DFT results

PET-OMat-S (machine-learned potential) run on GeBiSbSe4 (R3m) (remark: doubtful: it relaxed to a cell whose proportions differ from the given one's by over 8%) finished: Voigt–Reuss–Hill shear modulus = 10.45 GPa, Hill Young's modulus EH = 28.62 GPa, elastic stiffness coefficient c11 = 66.46 GPa, elastic stiffness coefficient c12 = 32.52 GPa, elastic stiffness coefficient c13 = 29.58 GPa, elastic stiffness coefficient c33 = 35.23 GPa